First-principles data

| Crystal | Symmetry | System | Method | Distance from the V atom to its nearest neighbour, Te (charge +1) [Å] | Displacement of the V atom from the lattice site (charge +1) [Å] |
|---|---|---|---|---|---|
| Mg<sub>3</sub>CdTe<sub>4</sub> | #215 | vanadium substitutional on Cd, ordered alloy | HSE | 2.68 | 0.01 |